formula & system & theory & remark & result \\
\hline
F-covered Ag(111) at a coverage of 4.6 F atoms/nm², starting from the clean surface & reaction HF(g) → F(surface) + 1/2 H2(g), 0.86 nm² cell & rev-vdW-DF2//r2SCAN+rVV10 & r2SCAN+rVV10 missed its lab check & mean reaction energy (from zero up to this coverage) 0.19 eV \\
GaN(0001) with an Cl to top-Ga ratio of 3:4 & one impact of a neutral 25 eV Ar atom, incident along the normal, aimed at a point 0.1 Å from the middle of the widest gap between the top atoms, on a line that passes 0.89 Å from Ga 0.1 Å below the top and 0.96 Å from N 0.7 Å below the top, slab at 0 K, depths below the host's highest atom, negative above it & r2SCAN molecular dynamics & one trajectory, not a mean & gain in potential energy (at 40.8 fs) 12.57 eV; gain in potential energy (at 42.7 fs) 12.30 eV; gain in potential energy (at 77.6 fs) 13.44 eV; gain in potential energy (at 116.9 fs) 16.43 eV; gain in potential energy (at 155.8 fs) 13.27 eV; gain in potential energy (at 195.1 fs) 9.50 eV \\